First-principles data

IrRu$_8$ (space group C2/m, monoclinic) / vdW-DF2 / average DOS within approximately ±0.4 eV of the Fermi level: 1.071 states/eV per atom
UCu2Ge2 (space group I4/mmm) / PBEsol+SOC / average DOS within approximately ±0.4 eV of the Fermi level: 1.247 states/eV per atom / maximum local spin moment: 1.913 μ_B / largest single-atom μ$_{orb}$ (magnitude): 2.501 μ_B [experimental value: ordered moment 1.6 μB (ThCr2Si2 type, for U)]
C14 TaCo$_2$ (space group P6$_3$/mmc, hexagonal), zirconium replacing cobalt (site 1 of 2), site fraction 1/24 / HSE12s / average DOS within approximately ±0.4 eV of the Fermi level: 0.449 states/eV per atom / spin polarization ratio near the Fermi energy: 18.37 % / total spin moment m$_s$ of the cell: 53.82 μ_B / maximum local spin moment: 2.454 μ_B
Y$_8$Sb$_3$Te$_4$S (space group R$\bar{3}$m, rhombohedral) / OFR2 / average DOS within approximately ±0.4 eV of the Fermi level: 0.432 states/eV per atom
Mn$_3$Fe$_4$ (space group R3, rhombohedral), platinum replacing iron (site 2 of 2), site fraction 1/20 / HSE06 / average DOS within approximately ±0.4 eV of the Fermi level: 0.357 states/eV per atom / spin polarization ratio near the Fermi energy: -25.12 % / total spin moment m$_s$ of the cell: 119 μ_B / maximum local spin moment: 4.148 μ_B
Mg$_2$Cu (space group Fddd, orthorhombic) / BLYP / average DOS within approximately ±0.4 eV of the Fermi level: 0.320 states/eV per atom
Ba$_2$Ga$_3$Al (space group Fmmm, orthorhombic), neutral barium vacancy defect (next to 2 Al and 10 Ga), 24-site supercell / PBEsol / average DOS within approximately ±0.4 eV of the Fermi level: 0.715 states/eV per atom
Li$_2$BaCd$_2$Ge$_2$ (space group R$\bar{3}$m, rhombohedral), indium replacing germanium, site fraction 1/8 / MS-B86bl / average DOS within approximately ±0.4 eV of the Fermi level: 0.292 states/eV per atom
Ni3Ag7Cu2Sn4 (space group Pm), Pt substituting for Cu (next to 4 Ag, 4 Ni and 4 Sn), 1 in 4 / WC / average DOS within approximately ±0.4 eV of the Fermi level: 0.442 states/eV per atom
CaMn$_4$Al$_8$ (space group I4/mmm, tetragonal) / HSE06 (remark: not the ground state; doubtful) / average DOS within approximately ±0.4 eV of the Fermi level: 0.383 states/eV per atom
C49 TiSi2 (space group Cmcm), Mo substituting for Ti, 10% Mo / rev-vdW-DF2 / average DOS within approximately ±0.4 eV of the Fermi level: 0.350 states/eV per atom
CrTa$_2$NbC$_4$ (space group R3m, rhombohedral) / PBEsol / average DOS within approximately ±0.4 eV of the Fermi level: 0.434 states/eV per atom / spin polarization ratio near the Fermi energy: 18.31 % / maximum local spin moment: 1.561 μ_B